[r²SCAN+U] (20-25)-oriented Ba₂NiTe₃O₁₂ surface (R-3m) (remark: perhaps lowered by a distortion): surface energy = 0.93 J/m2
[HSE06] CsEuMgF₆ (Imma): computed least direct gap = 4.59 eV
[r²SCAN] (110)-oriented half-Heusler MgCuSb surface: surface energy = 0.83 J/m2
[r²SCAN] (211)-oriented Hf₃P₄ surface (I-43d): surface energy = 1.07 J/m2